{"formula": "subsurface C interstitial in W(100)", "case": "1.2 C atoms/nm², lowest-energy site within 2.15 Å below the surface", "xc": "rev-vdW-DF2", "maximum displacement of the host atoms [Å]": 1.05, "host-lattice distortion energy E_dist [eV]": 1.84}
{"formula": "activated complex for sulfur diffusion into the (111) face of palladium", "case": "sulfur coverage 1.7 nm⁻², connecting the most favorable sites on the surface and at most 2.15 Å beneath it", "xc": "rev-vdW-DF2", "maximum displacement of the host atoms [Å]": 1.93, "host-lattice distortion energy E_dist [eV]": 2.39}
{"formula": "subsurface interstitial F under the stepped Ir(211) surface", "case": "the most weakly bound atom of an adsorbed layer of 9.6 F atoms/nm² (7 per cell), with the others left on the surface, most stable site 2.15 to 4.3 Å deep", "xc": "rev-vdW-DF2", "Δr_max of the host atoms (due to all F in the cell) [Å]": 0.67, "lattice distortion energy of the host per cell, induced by all F atoms together [eV]": 4.10}
{"formula": "transition state of O penetration into the stepped Rh(211) surface", "case": "O loading 5.6 atoms/nm² (4 per cell), one atom—the most weakly bound—between its preferred sites ≤ 2.15 Å and 2.15–4.3 Å deep, rest of the layer on the surface", "xc": "rev-vdW-DF2", "Δr_max of the host atoms (due to all O in the cell) [Å]": 0.84, "lattice distortion energy of the host per cell, induced by all O atoms together [eV]": 3.31}
{"formula": "subsurface H interstitial in Mo(100)", "case": "most favorable subsurface site in the top 2.15 Å for the most weakly adsorbed atom at a coverage of 10.1 H atoms per nm² (8 per supercell), the rest left on the surface", "xc": "rev-vdW-DF2", "Δr_max of the host atoms (due to all H in the cell) [Å]": 0.58, "lattice distortion energy of the host per cell, induced by all H atoms together [eV]": 0.91}
{"formula": "subsurface interstitial F under the Al-terminated NiAl(100) surface", "case": "the most weakly bound atom of an adsorbed layer of 4.5 F atoms/nm² (3 per cell), with the others left on the surface, most stable site 2.15 to 4.3 Å deep", "xc": "rev-vdW-DF2", "Δr_max of the host atoms (due to all F in the cell) [Å]": 0.54, "lattice distortion energy of the host per cell, induced by all F atoms together [eV]": 2.06}
{"formula": "subsurface S interstitial in NiSi(010) (Ni/Si termination)", "case": "with b < a < c, S loading of 1.7 atoms/nm², energetically preferred site down to 2.15 Å beneath the surface", "xc": "rev-vdW-DF2", "remark": "metastable, as a structure with a displaced host atom lies over 1 eV lower", "maximum displacement of the host atoms [Å]": 1.11, "host-lattice distortion energy E_dist [eV]": 3.24}
{"formula": "subsurface F interstitial in Al-terminated γ-TiAl(110)", "case": "indices of the four-atom cell, the most weakly bound atom of an adsorbed layer of 4.4 F atoms/nm² (3 per cell), with the others left on the surface, most stable site up to 2.15 Å deep", "xc": "rev-vdW-DF2", "Δr_max of the host atoms (due to all F in the cell) [Å]": 0.64, "lattice distortion energy of the host per cell, induced by all F atoms together [eV]": 1.67}
{"formula": "N absorbed interstitially just under the Si-terminated PtSi(011) surface", "case": "with b < a < c, N loading of 1.3 atoms/nm², energetically preferred site down to 2.37 Å beneath the surface", "xc": "rev-vdW-DF2", "remark": "a whole plane shifted sideways, so it may depend on the slab's size", "maximum displacement of the host atoms [Å]": 0.53, "host-lattice distortion energy E_dist [eV]": 1.82}
{"formula": "transition state for diffusion of H into the Ni-terminated δ-Ni2Si(100) surface", "case": "axes b < a < c, the most weakly bound atom of an adsorbed layer of 9.6 H atoms/nm² (5 per cell), with the others left on the surface, between its most stable site on the surface and that up to 2.15 Å deep", "xc": "rev-vdW-DF2", "Δr_max of the host atoms (due to all H in the cell) [Å]": 0.44, "lattice distortion energy of the host per cell, induced by all H atoms together [eV]": 1.01}
{"formula": "B_ad on CoSi2(110) (mixed Co/Si termination)", "case": "1.2 boron atoms per square nanometre, energetically most favourable site", "xc": "rev-vdW-DF2", "maximum displacement of the host atoms [Å]": 0.36, "host-lattice distortion energy E_dist [eV]": 0.42}
{"formula": "subsurface Si interstitial in RuAl(110) (Al/Ru termination)", "case": "Si coverage of 1.3 atoms/nm², most favorable site 2.15 to 4.3 Å beneath the surface", "xc": "rev-vdW-DF2", "remark": "metastable, as a structure with a displaced host atom lies over 1 eV lower", "maximum displacement of the host atoms [Å]": 1.17, "host-lattice distortion energy E_dist [eV]": 5.26}